Simulation summary

compound; symmetry; case; functional; remark; result
LiNbO3-type ZnTiO3; R3c; Pd substituting for Ti, 1 in 8; LDA; doubtful: it includes the strain energy of another functional's geometry; ΔE_sub 8.33 eV
Cs3GaP2; P21/c; Si substituting for Ga (site 1 of 2), 1 in 8; PBEsol; -; "net spin magnetic moment per cell 1 μ_B; maximum local spin moment 0.119 μ_B"
ordered Hf0.8Zr0.2S0.2Se1.8; Cm, no. 8; -; r2SCAN+D3(BJ); -; "theoretical density 6.874 g/cm³; mean distance to the closest neighbouring atom 2.636 Å; unit-cell parameter a 32.37 Å; unit-cell parameter b 3.743 Å; cell length c 6.172 Å; lattice parameter β (conventional cell) 90.13 °"
FeMn2As; F-43m, no. 216; (110) surface plane, slab thickness = 6.0 Å; r2SCAN; -; "density of states within about 0.2 eV of the Fermi energy 0.566 states/eV per atom; electron spin polarization in an energy window around EF 14.98 %; maximum local spin moment 3.608 μ_B"